Computed values

Within r2SCAN, tetragonal Mn-Co compound Mn3Co4 (I4/mmm, no. 139) is found to have a heat of formation of -0.15 eV/atom. Within PBEsol, orthorhombic Ca-Fe-Cu compound Ca2Fe2Cu (Immm, no. 71) (remark: not the ground state) is found to have a heat of formation of 0.29 eV/atom.